Simulation summary

crystal  system  theory  remark  NQCC C_Q for ¹⁷O [MHz]
InGaZnO4 (amorphous, low density, 4.75 g/cm³)  O atom (bonded to 3 In and 1 Ga; to 2 In and 1 Ga without the defect; 2.83 Å from the defect) at interstitial H (charge -1; as H on metal; nearest metals In at 1.7 Å, Zn at 3.2 Å, Ga at 3.4 Å, Ga at 3.7 Å and Zn at 3.8 Å)  LAK on r²SCAN geometries  such values missed their lab check; a learned potential made the glass; usually not the lowest form at this charge  -2.92